First-principles data

Task: estimate the harmonic transition-state theory on optB88-vdW//rev-vdW-DF2 result for the loss of one O atom from adsorbed MoOBr4 to the Mo(321) surface, leaving MoBr4* and O* (remark: the same calculation in rev-vdW-DF2 missed its lab check on barriers; only an estimate, as no saddle converged; further bonds break past the saddle).
Answer: 200 °C forward rate constant, log10(k/s⁻¹) 10.1, 300 °C forward rate constant, log10(k/s⁻¹) 10.5, 400 °C forward rate constant, log10(k/s⁻¹) 10.8, log10(k_rev/s⁻¹) at 300 °C, per site at unit coverages -3.7 and log10 of the reaction probability per gas-surface collision at 300 °C 0.0

Task: estimate the harmonic transition-state theory on optB88-vdW//rev-vdW-DF2 result for the reaction Ti(NH2)Br4* → Ti(HBr)(NH)Br3* on N/Ti-terminated TiN(100) (remark: the same calculation in rev-vdW-DF2 missed its lab check on barriers).
Answer: 200 °C forward rate constant, log10(k/s⁻¹) 0.9, 300 °C forward rate constant, log10(k/s⁻¹) 3.2, 400 °C forward rate constant, log10(k/s⁻¹) 4.8 and log10 k_r (s⁻¹) for the reverse reaction at 300 °C 11.6

Task: estimate the harmonic transition-state theory on optB88-vdW//rev-vdW-DF2 result for the reaction SiBrCl* → SiCl* + Br* on Si-terminated hexagonal MoSi2(10-11) (remark: the same calculation in rev-vdW-DF2 missed its lab check on barriers; the surface itself rearranges).
Answer: 200 °C forward rate constant, log10(k/s⁻¹) 8.7, 300 °C forward rate constant, log10(k/s⁻¹) 9.4, 400 °C forward rate constant, log10(k/s⁻¹) 9.9 and log10(k_rev/s⁻¹) at 300 °C, per site at unit coverages 5.7

Q: What does harmonic transition-state theory on rev-vdW-DF2 give for the elementary step Al(CH3)Cl* + * → AlCl* + CH3* on Al-terminated Al3Ta(110) (remark: this method missed its lab check on barriers; the saddle has no imaginary mode on a rigid slab)?
A: The 200 °C forward rate constant, log10(k/s⁻¹) is 4.9, the 300 °C forward rate constant, log10(k/s⁻¹) is 6.3, the 400 °C forward rate constant, log10(k/s⁻¹) is 7.3 and the log10(k_rev/s⁻¹) at 300 °C, per site at unit coverages is 12.0.

Task: estimate the harmonic transition-state theory on rev-vdW-DF2 result for the loss of one Cl atom from adsorbed WCl4 to the W(110) surface, leaving WCl3* and Cl* (remark: this method missed its lab check on barriers; further bonds break past the saddle).
Answer: 200 °C forward rate constant, log10(k/s⁻¹) 12.6, 300 °C forward rate constant, log10(k/s⁻¹) 12.6, 400 °C forward rate constant, log10(k/s⁻¹) 12.6 and log10(k_rev/s⁻¹) at 300 °C, per site at unit coverages 8.1

Q: What does harmonic transition-state theory on r2SCAN+rVV10//rev-vdW-DF2 give for the decomposition of adsorbed HCN to adsorbed CH and adsorbed N on silicon-terminated TiSi(210) (indexed with b < c < a) (remark: the same calculation in rev-vdW-DF2 missed its lab check on barriers)?
A: The 200 °C forward rate constant, log10(k/s⁻¹) is 3.6, the 300 °C forward rate constant, log10(k/s⁻¹) is 5.3, the 400 °C forward rate constant, log10(k/s⁻¹) is 6.5, the log10(k_rev/s⁻¹) at 300 °C, per site at unit coverages is -1.3 and the log10 of the reaction probability per gas-surface collision at 300 °C is 0.0.

Task: estimate the harmonic transition-state theory on rev-vdW-DF2 result for scission of surface-bound CCHC into surface-bound CHC and a carbon adatom on Ru(0001) (remark: this method missed its lab check on barriers).
Answer: 200 °C forward rate constant, log10(k/s⁻¹) 4.3, 300 °C forward rate constant, log10(k/s⁻¹) 5.9, 400 °C forward rate constant, log10(k/s⁻¹) 7.1 and log10(k_rev/s⁻¹) at 300 °C, per site at unit coverages 2.3

Task: estimate the harmonic transition-state theory on optB88-vdW//rev-vdW-DF2 result for cleavage of hydrogen from surface-bound CH2CHNCH2, with CH2CNCH2 and H both staying adsorbed, on NiSi2(111) terminated by silicon (remark: the same calculation in rev-vdW-DF2 missed its lab check on barriers).
Answer: 200 °C forward rate constant, log10(k/s⁻¹) -0.1, 300 °C forward rate constant, log10(k/s⁻¹) 2.3, 400 °C forward rate constant, log10(k/s⁻¹) 4.0, log10(k_rev/s⁻¹) at 300 °C, per site at unit coverages 7.1 and log10 of the reaction probability per gas-surface collision at 300 °C -0.1